Calculated properties

Zn2PN3 (space group Cmc21), (100) surface, atoms: as cut
functional: band alignment in G0W0 (on r2SCAN's bands)
G0W0 ionization potential: 5.55 eV
G0W0 electron affinity: 1.08 eV

ScIn$_{24}$Al$_7$N$_{32}$ (space group P1, No. 1)
functional: r2SCANh
E$_f$: -0.44 eV per atom